Calculated properties

Fe₂La₂P₂N (#12)
functional: r2SCAN meta-GGA
mean Bader basin volume (La): 20.8 Å³
mean Bader basin volume (Fe): 11.6 Å³
mean Bader basin volume (P): 22.5 Å³
mean Bader basin volume (N): 12.7 Å³

Y5Sn4 (P63/mcm)
functional: r2SCAN meta-GGA
mean Bader basin volume (Y): 18.3 Å³
mean Bader basin volume (Sn): 39.4 Å³

Ni₂FeY (#166)
functional: r2SCAN meta-GGA
mean Bader basin volume (Y): 14.7 Å³
mean Bader basin volume (Fe): 13.8 Å³
mean Bader basin volume (Ni): 15.4 Å³

Pt₂NdSi₂ (#129)
functional: r2SCAN meta-GGA
mean Bader basin volume (Nd): 18.3 Å³
mean Bader basin volume (Pt): 23.2 Å³
mean Bader basin volume (Si): 12.0 Å³

IrRh₄Ta₅ (#123)
functional: r2SCAN meta-GGA
mean Bader basin volume (Ta): 13.6 Å³
mean Bader basin volume (Rh): 17.5 Å³
mean Bader basin volume (Ir): 18.8 Å³

CaIrO3-type Al₂O₃ (#63)
functional: r2SCAN meta-GGA
mean Bader basin volume (Al): 3.2 Å³
mean Bader basin volume (O): 11.5 Å³

La₃SbN (#65)
functional: r2SCAN+rVV10
mean Bader basin volume (La): 24.8 Å³
mean Bader basin volume (Sb): 41.6 Å³
mean Bader basin volume (N): 14.6 Å³

Pd₆WV (#187)
functional: r2SCAN meta-GGA
mean Bader basin volume (V): 10.0 Å³
mean Bader basin volume (W): 14.0 Å³
mean Bader basin volume (Pd): 15.6 Å³

Ga₃Zn₂Y (#2)
functional: r2SCAN meta-GGA
mean Bader basin volume (Y): 17.2 Å³
mean Bader basin volume (Zn): 17.0 Å³
mean Bader basin volume (Ga): 20.0 Å³

NaMg2(SeO3)2(OH) (Pnma)
functional: r2SCAN meta-GGA
mean Bader basin volume (Na): 8.9 Å³
mean Bader basin volume (Mg): 4.7 Å³
mean Bader basin volume (H): 3.0 Å³
mean Bader basin volume (Se): 16.1 Å³
mean Bader basin volume (O): 16.0 Å³

AuCu₂Ni (#119)
functional: r2SCAN meta-GGA
mean Bader basin volume (Ni): 11.3 Å³
mean Bader basin volume (Cu): 11.0 Å³
mean Bader basin volume (Au): 17.6 Å³

Ba2Ir3CuSn4 (P-4m2)
functional: r2SCAN meta-GGA
mean Bader basin volume (Ba): 24.9 Å³
mean Bader basin volume (Ir): 27.1 Å³
mean Bader basin volume (Cu): 17.3 Å³
mean Bader basin volume (Sn): 21.6 Å³

CaAs₄ (#92)
functional: r2SCAN+rVV10
mean Bader basin volume (Ca): 14.7 Å³
mean Bader basin volume (As): 29.8 Å³

Pd₅IrTi₆ (#71)
functional: r2SCAN meta-GGA
mean Bader basin volume (Ti): 10.4 Å³
mean Bader basin volume (Ir): 22.7 Å³
mean Bader basin volume (Pd): 19.8 Å³

Ni₂FeCr (#123)
functional: r2SCAN meta-GGA
mean Bader basin volume (Cr): 10.6 Å³
mean Bader basin volume (Fe): 10.7 Å³
mean Bader basin volume (Ni): 12.1 Å³

Mg6IrAg2 (P-3m1)
functional: r2SCAN meta-GGA
mean Bader basin volume (Mg): 7.9 Å³
mean Bader basin volume (Ir): 36.3 Å³
mean Bader basin volume (Ag): 40.3 Å³

RbCN₃O₆ (#14)
functional: r2SCAN meta-GGA
mean Bader basin volume (Rb): 25.9 Å³
mean Bader basin volume (C): 6.8 Å³
mean Bader basin volume (N): 6.9 Å³
mean Bader basin volume (O): 15.6 Å³

cubic perovskite CaCsBr₃ (#221)
functional: r2SCAN+rVV10
mean Bader basin volume (Cs): 41.6 Å³
mean Bader basin volume (Ca): 13.1 Å³
mean Bader basin volume (Br): 41.9 Å³

Ti₅LaBa₄O₁₅ (#12)
functional: r2SCAN+U
mean Bader basin volume (Ba): 20.3 Å³
mean Bader basin volume (La): 17.9 Å³
mean Bader basin volume (Ti): 7.0 Å³
mean Bader basin volume (O): 12.2 Å³

SnNiTi (#62)
functional: r2SCAN meta-GGA
mean Bader basin volume (Ti): 11.5 Å³
mean Bader basin volume (Ni): 14.9 Å³
mean Bader basin volume (Sn): 23.1 Å³

PbSrK₂Br₆ (#14)
functional: r2SCAN+rVV10
mean Bader basin volume (K): 22.4 Å³
mean Bader basin volume (Sr): 19.3 Å³
mean Bader basin volume (Pb): 25.0 Å³
mean Bader basin volume (Br): 43.8 Å³

Al₃AuCa₃ (#12)
functional: r2SCAN meta-GGA
mean Bader basin volume (Ca): 15.9 Å³
mean Bader basin volume (Au): 38.7 Å³
mean Bader basin volume (Al): 30.6 Å³

Cr₃TiP₆O₂₄ (#1)
functional: r2SCAN+U
mean Bader basin volume (Cr): 6.4 Å³
mean Bader basin volume (Ti): 6.7 Å³
mean Bader basin volume (P): 2.7 Å³
mean Bader basin volume (O): 15.3 Å³

Tl₂Rb₃O₄ (#15)
functional: r2SCAN meta-GGA
mean Bader basin volume (Rb): 26.8 Å³
mean Bader basin volume (Tl): 23.9 Å³
mean Bader basin volume (O): 18.4 Å³